trigonal BiSSbSe2 (P3m1, No. 156) by HSE06+D3(BJ) → volume 26 Å^3/atom
monoclinic BrTeTl3 (C2/m, No. 12) by DFT-HSE06 (remark: without LO-TO splitting) → top zone-centre optical mode 100 cm^-1
rhombohedral N2VY (R-3m, No. 166) by DFT-r2SCAN → average DOS within approximately ±0.2 eV of the Fermi level 0.506 states/eV per atom, mean Fermi velocity ⟨v_F⟩ 2.828 10⁵ m/s, direction-averaged ω_p 3.348 eV, intraband plasma frequency ω_p (E ∥ ab) 3.560 eV, intraband plasma frequency ω_p (E ∥ c) 2.877 eV, orientation-averaged ρλ product 14.13 10⁻¹⁶ Ω m²
orthorhombic Al2Ti (Cmmm, No. 65), -2% biaxial strain in the (100) plane by DFT-r2SCAN → lowest ω_opt(Γ) (< 0 if imaginary) 223.9 cm^-1
Ca4GeSe5 (I4) by DFT-r2SCAN → lowest ω_opt(Γ) (< 0 if imaginary) 50.87 cm^-1
monoclinic ordered Mg0.25Cd0.75Te0.25S0.5Se0.25 (Pm, No. 6) by r²SCAN+D3(BJ)-ATM → electron band mass 0.15 m₀
Ti3Au (P4/mmm), +2% biaxial strain in the (001) plane by HSE12s → average DOS within approximately ±0.2 eV of the Fermi level 0.649 states/eV per atom, mean Fermi velocity ⟨v_F⟩ 2.608 10⁵ m/s, strain-induced change in total energy 8.744 meV atom⁻¹, mean in-plane stress σ_∥ (positive = tensile) 3.600 GPa
FePt2Ni (P4/mmm), -2.25% uniaxial strain along [001], other dimensions held by EAM (force field) (remark: without LO-TO splitting) → top zone-centre optical mode 252 cm^-1
Cs4ZnAs2 (R-3m) by r²SCANh → computed energy gap 1.4 eV
trigonal As4Ca3Cu2Sn2 (P-3m1, No. 164) by DFT-r2SCAN → volume 24 Å^3/atom
tetragonal CuO4Pb2 (I4/mmm, No. 139) by TM → average DOS within approximately ±0.2 eV of the Fermi level 0.402 states/eV per atom
SrCu2S2 (P-3m1) by rSCAN → computed direct gap E_g,dir 1.318 eV
rhombohedral BGd2 (R-3m, No. 166) by PBEsol+U → average DOS within approximately ±0.2 eV of the Fermi level 0.979 states/eV per atom, mean Fermi velocity ⟨v_F⟩ 2.652 10⁵ m/s, DOS spin polarization near E_F -11.25 %, largest local magnetic moment (spin contribution) 7.102 Bohr magnetons
trigonal Al4GaInP6 (P3m1, No. 156), -3% biaxial strain in the (0001) plane, other dimensions held by DFT-PBEsol (remark: without LO-TO splitting) → top zone-centre optical mode 498 cm^-1
monoclinic Ag2S3Si (Cc, No. 9), -2% uniaxial strain along [010] by DFT-r2SCAN → strain-induced change in total energy 1.543 meV atom⁻¹, tension-positive uniaxial stress -1.117 GPa
trigonal Cu2InLaO4 (P-3m1, No. 164), +3% biaxial strain in the (0001) plane by DFT-HSE06 → lowest ω_opt(Γ) (< 0 if imaginary) 31.85 cm^-1
trigonal ordered Hg0.125Zn0.875Se (P3m1, No. 156) by TASK → hole eff. mass (directional harmonic avg.) 0.492 m₀
SrO2 (C2/c), -2.25% biaxial strain in the (001) plane, other dimensions held by DD-RSH-CAM → computed energy gap 7.4 eV
K3NaS2 (P-4m2) by DFT-PBEsol → enthalpy of formation -1.0 eV/atom
monoclinic ordered Sn0.25Ge0.75S2 (C2, No. 5) by DFT-r2SCAN → volume 25 Å^3/atom
orthorhombic ordered AlAs0.25Sb0.75 (Pmm2, No. 25) by r²SCAN+D4 (remark: without LO-TO splitting) → top zone-centre optical mode 358 cm^-1
rhombohedral O6SbScSr2 (R-3, No. 148) by DFT-HSE06 (remark: without LO-TO splitting) → top zone-centre optical mode 798 cm^-1
WP2 (Cmc21), -2% biaxial strain in the (100) plane by MACE-MPA-0 (machine-learned potential) → lowest ω_opt(Γ) (< 0 if imaginary) 110.3 cm^-1
cubic Se3W (Im-3, No. 204) by GAM (remark: without LO-TO splitting) → top zone-centre optical mode 244 cm^-1